Mg₅Y (space group Cmmm); HSE06; DOS within ~0.4 eV of EF 0.469 states/eV per atom
Ti4IrCu (space group P4/mmm); LDA; DOS within ~0.4 eV of EF 0.734 states/eV per atom
NaCl-type mercuric sulfide; WC; DOS within ~0.4 eV of EF 0.413 states/eV per atom
AgInSTe (space group R3m); MS-PBEl; DOS within ~0.4 eV of EF 0.315 states/eV per atom
Hf4AgHgN2 (space group P-3m1), 2 + 2 superlattice; r2SCAN+SOC; DOS within ~0.4 eV of EF 0.396 states/eV per atom
VMoGe4 (space group Cmme), 2 + 2 superlattice; r2SCAN+SOC; DOS within ~0.4 eV of EF 0.353 states/eV per atom
Ce₂IrPtSi₂ (space group Imm2), periodic 1/1 multilayer; r²SCAN; DOS within ~0.4 eV of EF 2.270 states/eV per atom
BiInP₂ (space group R3m); mTASK; DOS within ~0.4 eV of EF 0.309 states/eV per atom